Simulation summary

elementary step cyclo[CCCH2CH2CCHCH2CH]* + O* -> cyclo[CCCH2CH2CCCH2CH]* + OH* on the Ir(100) surface by rev-vdW-DF2 → breaking C-H bond distance at the TS 1.46 Å, H-O bond length in the transition state (forming bond) 1.26 Å, magnitude of the imaginary vibrational wavenumber at the saddle point, slab kept rigid 1826 cm-1, net adsorbate charge at the transition state from Bader analysis -1.15 e, ZPE correction to the forward barrier -0.16 eV